intermetallic Ti6WRu5 (space group Immm, orthorhombic) / DFT (r2SCAN) / average atomic basin volume of titanium from Bader analysis: 9.3 Å3 / average atomic basin volume of tungsten from Bader analysis: 20.3 Å3 / average atomic basin volume of ruthenium from Bader analysis: 19.9 Å3
barium scandium oxide BaSc2O4 (space group Cmcm, orthorhombic) / DFT (r2SCAN) / average atomic basin volume of barium from Bader analysis: 20.7 Å3 / average atomic basin volume of scandium from Bader analysis: 8.8 Å3 / average atomic basin volume of oxygen from Bader analysis: 14.1 Å3
strontium manganese arsenide Sr3MnAs3 (space group Pnma, orthorhombic) / r2SCAN+rVV10 / average atomic basin volume of strontium from Bader analysis: 20.3 Å3 / average atomic basin volume of manganese from Bader analysis: 15.7 Å3 / average atomic basin volume of arsenic from Bader analysis: 39.5 Å3
SrCu6Al6 (space group Immm) / DFT (r2SCAN) / average atomic basin volume of strontium from Bader analysis: 16.6 Å3 / average atomic basin volume of copper from Bader analysis: 16.7 Å3 / average atomic basin volume of aluminum from Bader analysis: 12.7 Å3
barium lanthanum bismuth sulfide BaLaBi2S6 (space group P2_1/c, monoclinic) / r2SCAN+rVV10 / average atomic basin volume of barium from Bader analysis: 26.2 Å3 / average atomic basin volume of lanthanum from Bader analysis: 20.3 Å3 / average atomic basin volume of bismuth from Bader analysis: 22.6 Å3 / average atomic basin volume of sulfur from Bader analysis: 27.3 Å3
yttrium rhodium phosphide YRhP (space group I4_1md, tetragonal) / DFT (r2SCAN) / average atomic basin volume of yttrium from Bader analysis: 14.6 Å3 / average atomic basin volume of rhodium from Bader analysis: 20.9 Å3 / average atomic basin volume of phosphorus from Bader analysis: 19.8 Å3
magnesium vanadium cobalt antimonide MgV2Co3Sb3 (space group Cc, monoclinic) / DFT (r2SCAN) / average atomic basin volume of magnesium from Bader analysis: 5.5 Å3 / average atomic basin volume of vanadium from Bader analysis: 11.3 Å3 / average atomic basin volume of cobalt from Bader analysis: 15.4 Å3 / average atomic basin volume of antimony from Bader analysis: 24.4 Å3
intermetallic Ca6Ag2Al (space group Immm, orthorhombic) / DFT (r2SCAN) / average atomic basin volume of calcium from Bader analysis: 19.1 Å3 / average atomic basin volume of silver from Bader analysis: 51.2 Å3 / average atomic basin volume of aluminum from Bader analysis: 62.5 Å3
intermetallic Hf3Pd12Ga (space group P4/mmm, tetragonal) / DFT (r2SCAN) / average atomic basin volume of hafnium from Bader analysis: 12.3 Å3 / average atomic basin volume of palladium from Bader analysis: 16.6 Å3 / average atomic basin volume of gallium from Bader analysis: 12.5 Å3
Ca2Rh3PtSb4 (space group P-4m2) / DFT (r2SCAN) / average atomic basin volume of calcium from Bader analysis: 14.7 Å3 / average atomic basin volume of rhodium from Bader analysis: 22.4 Å3 / average atomic basin volume of platinum from Bader analysis: 24.8 Å3 / average atomic basin volume of antimony from Bader analysis: 23.7 Å3
CeUZn2Sb2O2 (space group P4mm, tetragonal) / DFT (r2SCAN) / average atomic basin volume of cerium from Bader analysis: 19.7 Å3 / average atomic basin volume of uranium from Bader analysis: 21.1 Å3 / average atomic basin volume of zinc from Bader analysis: 15.7 Å3 / average atomic basin volume of antimony from Bader analysis: 33.4 Å3 / average atomic basin volume of oxygen from Bader analysis: 13.0 Å3
intermetallic BaPtCuIn5 (space group Imm2, orthorhombic) / DFT (r2SCAN) / average atomic basin volume of barium from Bader analysis: 28.2 Å3 / average atomic basin volume of platinum from Bader analysis: 26.6 Å3 / average atomic basin volume of copper from Bader analysis: 18.6 Å3 / average atomic basin volume of indium from Bader analysis: 23.9 Å3
potassium thallium neptunium sulfide K2TlNpS4 (space group P2/m, monoclinic) / r2SCAN+rVV10 / average atomic basin volume of potassium from Bader analysis: 21.6 Å3 / average atomic basin volume of thallium from Bader analysis: 27.9 Å3 / average atomic basin volume of neptunium from Bader analysis: 19.1 Å3 / average atomic basin volume of sulfur from Bader analysis: 32.2 Å3
NpHI2 (space group Cm, monoclinic) / r2SCAN+rVV10 / average atomic basin volume of neptunium from Bader analysis: 20.9 Å3 / average atomic basin volume of hydrogen from Bader analysis: 8.0 Å3 / average atomic basin volume of iodine from Bader analysis: 41.8 Å3
intermetallic La6CoGa3 (space group P2_1/c, monoclinic) / DFT (r2SCAN) / average atomic basin volume of lanthanum from Bader analysis: 26.2 Å3 / average atomic basin volume of cobalt from Bader analysis: 22.9 Å3 / average atomic basin volume of gallium from Bader analysis: 33.2 Å3
intermetallic Mg2Cu (space group I4/mcm, tetragonal) / DFT (r2SCAN) / average atomic basin volume of magnesium from Bader analysis: 9.3 Å3 / average atomic basin volume of copper from Bader analysis: 34.7 Å3